Simulation summary

BiIn3Te4 [Pmmn], Mg-on-In substitution (MgIn) (site 2 of 2), 1 in 12 | PET-OMAD-S (machine-learned potential) | energy of substitution: -1.00 eV
InLa2Si2 [P4/mbm], Ge-on-Si substitution (GeSi), 1 in 12 | N12 (remark: doubtful: it includes the strain energy of another functional's geometry) | energy of substitution: -0.09 eV
inverse Heusler Mn2CoGa [F-43m], Al substituting for Co, 1 in 8 | PBEsol (remark: doubtful) | energy of substitution: 0.63 eV
AlGa3Cu4O8 [P2/m], Ag-on-Cu substitution (AgCu) (site 1 of 2), 1 in 8 | PET-OMat-S (machine-learned potential) | energy of substitution: 0.52 eV
Ga5N2As2Sb [R3m], Ge-on-As substitution (GeAs) (site 1 of 2), 1 in 8 | r²SCAN | energy of substitution: 1.08 eV
Zr3S3Se2Te [P3m1], Ta-on-Zr substitution (TaZr) (next to 6 S), 1 in 12 | r2SCAN+rVV10 | energy of substitution: 2.55 eV
ZnSr4 [Pm-3m], Al-on-Zn substitution (AlZn), 1 in 8 | BEEF-vdW | energy of substitution: 0.56 eV
Al2BP2As [P3m1], Pb-on-Al substitution (PbAl) (site 4 of 4), 1 in 16 | PBEsol | energy of substitution: 2.66 eV
zinc-blende boron phosphide [No. 216], Cu substitutional on B, 1 in every 27 substituted | SevenNet-0 (machine-learned potential) | energy of substitution: 1.86 eV
Al2Sc6CO [Fm-3m], Zn-on-Al substitution (ZnAl), 1 in 8 | HSE06 | energy of substitution: 0.34 eV
chromium difluoride dioxide (CrO2F2) [P21/c], Nb-on-Cr substitution (NbCr), 1 in 8 | r2SCAN+rVV10 (remark: doubtful: this method may have relaxed the cell to another structure than the given one) | energy of substitution: -1.49 eV
Li2NaKS2 [P4mm], Sr-on-K substitution (SrK), 1 in 4 | AM05 (remark: doubtful: it includes the strain energy of another functional's geometry) | energy of substitution: 0.44 eV
AuPtRhTi [I-4m2], Ga-on-Au substitution (GaAu), 1 in 8 | HSE06 | energy of substitution: -1.87 eV
calcium silicon nitride (CaSiN2) [Pna21], O-on-N substitution (ON) (site 1 of 2), 1 in 16 | vdW-DF-cx (remark: doubtful: it includes the strain energy of another functional's geometry) | energy of substitution: -0.66 eV
ZnCd2Mg2Te5 [Cm], As-on-Te substitution (AsTe) (site 1 of 5), 1 in 15 | PBEsol | energy of substitution: 1.72 eV
Co3Sn7 [Im-3m], Cd substituting for Sn (7-fold site), 1 in 28 | r2SCAN+SOC (remark: doubtful: it includes the strain energy of another functional's geometry) | energy of substitution: -0.10 eV
Sc3N2 [R-3m], S-on-N substitution (SN), 1 in 14 | PET-MAD-S 1.6 (machine-learned potential) | energy of substitution: 1.21 eV
Y4C5 [Pbam], B-on-C substitution (BC) (site 1 of 3), 1 in 20 | HSE06 (remark: doubtful: it includes the strain energy of another functional's geometry) | energy of substitution: 1.04 eV
GaIn3SeS3 [Pm], Pb-on-In substitution (PbIn) (next to 1 In and 3 S), 1 in 12 | PBEsol (remark: doubtful: it relaxed to a cell whose proportions differ from the given one's by over 8%) | energy of substitution: 1.04 eV
AgSn2As3 [Cc], Al substituting for Sn (site 2 of 2), 1 in 12 | LDA (remark: doubtful: it includes the strain energy of another functional's geometry) | energy of substitution: -0.66 eV
In7P5As2 [I-4m2], Ge-on-In substitution (GeIn) (site 2 of 4), 1 in 14 | HSE06 (remark: doubtful: it includes the strain energy of another functional's geometry) | energy of substitution: 1.51 eV
GaInAsSb [P2221], Te-on-Sb substitution (TeSb), 1 in 8 | r2SCAN+SOC (remark: doubtful: it includes the strain energy of another functional's geometry) | energy of substitution: 0.14 eV
CuCoF6 [C2/m], Ag-on-Cu substitution (AgCu), 1 in 4 | rVV10 (remark: doubtful: the cells may be in different spin or electronic states, so their differences needn't come from the stated change) | energy of substitution: 1.96 eV
Ru2O5 [C2/c], S-on-O substitution (SO) (site 2 of 3), 1 in 20 | r2SCAN+D3(BJ) | energy of substitution: 1.15 eV